DFT (PBEsol) predicts that Pd₃Si₂ (P6̄m2, hexagonal) has a calculated bandgap energy of 0.00 eV.
DFT (PBE) predicts that cubic calcium zirconate (Pm3̄m, cubic) has a calculated bandgap energy of 3.30 eV.
PBE0@PBE gives Zn₂Mg₂STe₃ (Cm, monoclinic) a calculated bandgap energy of 2.66 eV.
DFT (PBEsol) predicts that Sn3PbGe4Si4 (Cm) (+1% uniaxial strain along [010]) has a calculated bandgap energy of 0.00 eV.